Computed values

Compound, Symmetry, System, Method, Remark, Result
Ti3Sb, I4/mcm, "(101)-oriented surface, 4.6 Å thick film", PBEsol, -, work function φ 3.79 eV
vanadium trifluoride oxide (VOF3), Cmc2_1, "free-standing 2D crystal, 1-layer-thick film", LDA, -, E_vac − E_CBM 6.77 eV
weberite-type calcium pyroantimonate, -, "Ir on the Sb site (IrSb) (site 1 of 2), sublattice concentration 1/8", PBEsol, "doubtful: differences from other cells or methods may come from unequal k-meshes, smearings or other settings", largest atomic spin magnetic moment 0.906 μB
V4MoIr5, P4/mmm, "(110)-oriented surface, 3.9 Å thick film", PBEsol, doubtful, N(E) within ~0.2 eV of EF 1.210 states/eV per atom